Computed values

(11-20) Pb2RbAsBr2 surface (space group #187), film thickness 8.6 Å by DFT-LDA => valence band maximum below the vacuum level 4.36 eV
GaSc4N5 (space group #166), indium substitutional on gallium, on 1 of 4 sublattice sites by MACE-MPA-0 (machine-learned potential) => substitution energy 0.91 eV
K2NaAlF6 (space group Fm-3m) by HSE06@PBE => theoretical lowest direct band-gap energy E_dir 9.491 eV
SiGeN2O (space group #4), fluorine substitutional on oxygen, F doping level: 16.7% by PBEsol+D3(BJ) => net magnetic moment of the simulation cell (spin only) 1 μ_B, largest on-site spin moment 0.220 μ_B
ZnCu6 (space group #12) by PET-OMat-S (machine-learned potential) => lowest zone-center optical phonon frequency (negative if imaginary) 94.39 cm-1
(110) rocksalt CsI surface, film thickness 13.5 Å by PBE+D3(BJ) => CBM depth below vacuum 1.60 eV [experiment: CsI (Pm-3m): electron affinity = 0.1 eV]
PdAuSn8 (space group C222) by DFT (PBEsol) => cell volume per atom 24.1 Å³ per atom
HfBaS3 (space group #140), neutral hafnium vacancy, relative to the pure elements, supercell of 30 atoms by DFT (PBE) (remark: doubtful: it includes the strain energy of another functional's geometry) => formation enthalpy 8.37 eV
AlScY2N4 (space group #10) by PET-OMat-S+D3(BJ) (machine-learned potential) => Hill-averaged shear modulus GH 115.4 GPa, VRH Young's modulus 286.1 GPa, ν_VRH 0.239, polycrystalline longitudinal elastic wave velocity vl 8.019 km s⁻¹, isotropic aggregate VS 4.694 km s⁻¹, θD^el 674.6 K
(001) rutile TiO2 surface (space group #136), film thickness 5.9 Å by rigid-ion Morse (force field) (remark: doubtful) => surface energy σ 1.66 J/m^2 [experiment: TiO2 (rutile, P42/mnm): mean surface energy = 2.2 J/m² (surface enthalpy)]
reidite (ZrSiO4) (space group I41/a), (001) surface, 7.8 Å film by MACE-MPA-0 (machine-learned potential) => surface energy σ 0.82 J/m^2
AlIn2N3 (space group #44) by DFT (PBEsol) => cell volume per atom 13.6 Å³ per atom